Calculated properties

Formula; Case; Method; Remark; Energy of the reaction end point, taking the isolated charge-neutral passivated site plus H2O(g) as zero [eV]
trivalent silicon defect bonded to three oxygen atoms near the SiO2/Si(001) interface in model 2; 2.6 Å into the amorphous SiO2 from interface 1, total charge 0, reaction: Si-H + H2O → Si-OH + H2; DFT-r2SCAN; "one path at one site in one model; the products have a lower arrangement; not checked against measurements"; -1.07
threefold-coordinated Ge atom with one dangling bond and three O neighbours, near the interface between GeO2 and Ge(001); 3.7 Å into the amorphous GeO2 from interface 2, total charge 0, reaction: Ge-H + H2O → Ge-OH + H2; HISS; "one path at one site in one model; the products have a lower arrangement; not checked against measurements"; 0.23
As DB with one Al, one Ga and one In back bond near the Al2O3/As-terminated In0.5Ga0.5As(001) interface; 1.0 Å into the In0.5Ga0.5As from interface 2, the lower As-terminated (001) face of In0.5Ga0.5As against Al2O3, total charge 0, reaction: As-H + H2O → As-OH + H2; RPBE; "one path at one site in one model; an end point may not be fully relaxed; the end is hardly a minimum; not checked against measurements"; 1.51
a Ga dangling bond (backed by three N) near the interface of SiO2 on the polar faces of GaN; 0.7 Å into the GaN from interface 1, the Ga face, (0001), of GaN against SiO2, total charge 0, reaction: Ga-H + H2O → Ga-OH + H2; RPBE; "one path at one site in one model; an end point may not be fully relaxed; the path dips below its end; not checked against measurements"; 1.15
a Si dangling bond (backed by two Si and one O) near the interface of HfO2/SiO2 on Si(001); 0.5 Å into the Si from interface 4, the lower (001) face of Si against SiO2, total charge 0, reaction: Si-H + H2O → Si-OH + H2; DFT-r2SCAN; "one path at one site in one model; the products have a lower arrangement; not checked against measurements"; -0.36